formula; space group; system; method; remark; me* [m₀]; experimental value
C8H14O4; P1; at 1.5 GPa; rVV10; doubtful; 6.05; -
C14H18Br2At2N2; P-1; -; GGA-PBEsol; doubtful: the cell isn't fully relaxed; 3.54; -
FrCsAu6Se4; C2/m; +0.8% isotropic strain within the (010) plane; r²SCAN; doubtful: it relaxed to a cell whose proportions differ from the given one's by over 8%; 0.35; -
Ga6Te2Se3S; P3m1; -; r2SCAN+D3(BJ); -; 0.17; -
Cs2TaOCl5; I4mm; -; r²SCAN; doubtful; 1.75; -
MgCoC4N4Se4; I-4; -; HSE; -; 1.38; -
Si; C2/m; +2.4% isotropic strain within the (010) plane; GGA-PBEsol; -; 0.27; unstrained Si (phase not stated): electron mass = 0.19 m_e (lowest value of the anisotropic mass)
CTe2; Pbcn; -; DFT-LDA; -; 0.50; -
ordered ZnIn1.5Al0.5O4; R-3m; -; DFT-LDA; -; 0.21; -
Mg2Cd2TeSe3; Cm; -; GGA-PBEsol; -; 0.13; -
YZnPS; R-3m; -; DFT-LDA; doubtful; 0.39; -
W2MoSe4Te2; P3m1; -; DFT-LDA; -; 0.46; -